First-principles data

NbMo$_{3}$S$_{8}$ [Pmm2] by r2SCAN+D3(BJ) => lattice constant a 3.214 Å, b-axis lattice constant 12.18 Å, unit cell dimension c 5.572 Å